## tetragonal niobium trialuminide (NbAl3) (I4/mmm, tetragonal), vacancy-mediated Sb diffusion, substituting for Al, as a complex with a vacant Al site
DFT (r2SCAN) results
Bader charge on Sb in the most stable configuration: -1.38 e
μ(Sb) in the lowest-energy state: 0 μ_B
defect relaxation volume in the ground state: 2.7 Å^3
minimum Sb-Al distance in the ground state: 2.76 Å
minimum Sb-Nb distance in the ground state: 2.84 Å

## orthorhombic titanium disilicide (TiSi2) (Fddd, orthorhombic), vacancy-mediated Sb diffusion, substitutional on the Si site, paired with V_Si, lattice parameters a < b < c
DFT (r2SCAN) results
QTAIM (Bader) net atomic charge of Sb at the saddle point: -0.58 e
Sb magnetic moment at the saddle point: 0 μ_B
saddle-point relaxation volume: 13.0 Å^3
shortest Sb–Ti separation in the transition-state geometry: 2.62 Å
shortest Sb–Si separation in the transition-state geometry: 2.67 Å